DFT results

[r2SCAN] La₄AuAl₁₂ [Im3̄m]: intraband plasma frequency = 3.46 eV, Fermi velocity v_F (rms) = 5.27 ×10⁵ m/s, product of resistivity and mean free path = 23.2 ×10⁻¹⁶ Ω m²
[r2SCAN] NbNiPd₂ [Pmmn]: R at λ = 450 nm = 60 %, R at λ = 550 nm = 59 %, R at λ = 633 nm = 60 %, R at λ = 650 nm = 60 %
[r2SCAN] Fe₂NbSn [Fm3̄m]: average Bader charge of Fe = -0.32 e, average Bader charge of Nb = 0.82 e, average Bader charge of Sn = -0.18 e
[r2SCAN+rVV10] NpP₂O₆F₂ [C2/m]: maximum spin moment within an atomic sphere = 2.60 μ_B
[r2SCAN] Zr₂Ir₅Si₃ [Cmc2₁]: Zr 4d PDOS at E_F (states/eV/Zr atom) = 0.44, Ir 5d PDOS at E_F (states/eV/Ir atom) = 0.41, Si 3p PDOS at E_F (states/eV/Si atom) = 0.11
[r2SCAN] ZrIn₅ [Cm]: N(E_F) = 0.48 per eV per atom
[r2SCAN] CaSnF6 [R-3]: avg. Bader vol. (Ca) = 12.0 Å^3, avg. Bader vol. (Sn) = 9.2 Å^3, avg. Bader vol. (F) = 17.5 Å^3
[r2SCAN] C₁₃H₁₃ClN₂O [P1̄]: E_g (r2SCAN, no SOC) = 1.89 eV
[r2SCAN+rVV10] KTlAgBr₅ [C2/c]: average Bader charge of K = 0.87 e, average Bader charge of Tl = 1.05 e, average Bader charge of Ag = 0.52 e, average Bader charge of Br = -0.49 e
[r2SCAN+U] RbMnP₃O₉ [R3]: E(VB) − E(VB−1) in the spin channel of the valence-band maximum = 0.00 eV
[r2SCAN] KY(TeO₃)₂ [Pnma]: ΔE_f = -2.04 eV per atom
[r2SCAN+rVV10] K₂PuCl₄F₂ [C2/m]: electron effective mass along the b axis = 10 m0
[r2SCAN] BaSnNb₂O₈ [C2/m]: elastic constant C46 = -8.3 GPa
[r2SCAN+rVV10] Ag2BiAlSe4 [Pmn21]: bulk modulus B_0 = 41 GPa
[r2SCAN] SrFe₂Ga₉ [P6/mmm]: normalized volume derivative of the magnetic moment, (V/M)(dM/dV) = 2.90, bulk modulus under hydrostatic loading = 79.7 GPa
[r2SCAN] NaClO₄ [Pnma]: pressure derivative of the band gap = 221 meV/GPa, calculated volume deformation potential of the band gap a_V = -3.79 eV, calculated change in the smallest direct energy gap per unit volumetric strain = -3.86 eV, bulk modulus under hydrostatic loading = 17.1 GPa
[r2SCAN] Hf₅Fe₄Ru [P4/mmm]: bulk modulus B_0 = 167 GPa
[r2SCAN] BaBeTiO4 [Cm]: ΔE_f = -3.21 eV per atom
[r2SCAN+rVV10] C₁₀H₂₄N₂NiO₆ [C2]: hole effective mass along the b axis = 3.5 m0, hole eff. mass (a direction) = 6.9 m0
[r2SCAN] ZrVIr [Amm2]: avg. Bader vol. (Zr) = 14.3 Å^3, avg. Bader vol. (V) = 13.6 Å^3, avg. Bader vol. (Ir) = 21.8 Å^3
[r2SCAN] CaHf₁₅O₃₁ [P1]: volume = 11.5 Å^3/atom
[r2SCAN] RuB [Immm]: volume = 10.2 Å^3/atom
[r2SCAN+rVV10] CuPS3 [C2/m]: 3d orbital population per Cu atom (occupied states) = 9.5, occupied Cu 3d band center relative to the Fermi level = -2.62 eV, 3p orbital population per P atom (occupied states) = 3.0, 3p orbital population per S atom (occupied states) = 4.5, occupied S 3p band center relative to the Fermi level = -3.39 eV
[r2SCAN] HfB₂O₅ [P2₁/c]: electron eff. mass (14° off the (100) normal) = 1.6 m0, electron mass 14° off the c-axis = 2.5 m0, electron effective mass along the b axis = 5.8 m0
[r2SCAN+rVV10] Zn₂(O₂)F₄ [C2/m]: avg. Bader vol. (Zn) = 8.9 Å^3, avg. Bader vol. (O) = 15.6 Å^3, avg. Bader vol. (F) = 14.2 Å^3
[r2SCAN] Ba₂SrGe₂ [Immm]: N(E_F) = 0.11 per eV per atom
[r2SCAN] Cu2BS3 [Cc]: position of the reflectivity dip = 660 nm, reflectance at the dip = 6 %
[r2SCAN+rVV10] C₁₇H₁₀N₄O₅ [C2/c]: average Bader charge of C = 0.37 e, average Bader charge of H = 0.31 e, average Bader charge of O = -1.23 e, average Bader charge of N = -0.81 e
[r2SCAN+rVV10 shifted to the HSE06 gap] K₂SeI₆ [I4/m]: refractive index perpendicular to the c axis at 589 nm = 4.44, refractive index at 589 nm for light polarized along c = 3.67
[r2SCAN+rVV10] KAc2PaSe6 [R3]: density of states effective mass for electrons = 28 m0, electron effective density of states (Nc) at 300 K = 3.7e+21 per cm³, gap to the next-higher conduction band = 0.19 eV, hole effective mass m_h* = 4.8 m0, valence-band density-of-states effective mass = 7.6 m0, effective density of states in the valence band at 300 K = 5.3e+20 per cm³
[r2SCAN] Cs₄AuSe [I4₁/amd]: spectral extent of optical hyperbolicity = 0.00 eV, avg. Im ε_inter for λ from 800 to 2500 nm = 2.9
[r2SCAN+rVV10] C₂₀H₄₀CoN₄O₁₂ [P1̄]: elastic constant C24 = 0.7 GPa, elastic constant C25 = -1.8 GPa, elastic constant C26 = -1.6 GPa, elastic constant C34 = 0.6 GPa, elastic constant C35 = 4.6 GPa, elastic constant C36 = -0.2 GPa